Calculated properties

PBE0-D3(BJ)//ωB97X-D3(BJ) predicts that gaseous TaFCl (name: chlorofluorotantalum) (remark: the doublet is spin-contaminated, so the true gap may differ much; a ground state's spin is unsure) has a ΔE_elec (doublet − quartet) of 0.26 eV.

r²SCAN-D4//ωB97X-D3(BJ) predicts that gaseous MnO2F⁻ (quartet, anion of: fluorodioxomanganese) (remark: a ground state's spin is unsure) has a ΔE_elec (doublet − quartet) of 0.20 eV.

B2GP-PLYP-D3(BJ)//ωB97X-D3(BJ) predicts that gaseous ReCl4 (name: rhenium tetrachloride) has a ΔE_elec (doublet − quartet) of 0.15 eV.

PBE0-D3(BJ)//ωB97X-D3(BJ) gives gaseous Mo(EtCp)H2 (name: (ethylcyclopentadienyl)dihydridomolybdenum) a ΔE_elec (doublet − quartet) of 0.25 eV.

B2GP-PLYP-D3(BJ)//ωB97X-D3(BJ) gives gaseous MoBr2(CO)⁺ (quartet, cation of: dibromo(carbonyl)molybdenum) (remark: the doublet is spin-contaminated, so the true gap may differ much) a ΔE_elec (doublet − quartet) of 0.30 eV.

ωB97M-V//ωB97X-D3(BJ) gives gaseous TiClBr⁻ (quartet, anion of: bromochlorotitanium) (remark: a ground state's spin is unsure; the ion may have a lower form) a ΔE_elec (doublet − quartet) of -0.13 eV.

PBE0-D3(BJ)//ωB97X-D3(BJ) gives gaseous OsBr3 (name: osmium tribromide) (remark: the doublet is spin-contaminated, so the true gap may differ much) a ΔE_elec (doublet − quartet) of 0.54 eV.

ωB97M-V//ωB97X-D3(BJ) predicts that gaseous Fe(PF3)3⁻ (quartet, anion of: tris(trifluorophosphine)iron) (remark: a ground state's spin is unsure) has a ΔE_elec (doublet − quartet) of 0.01 eV.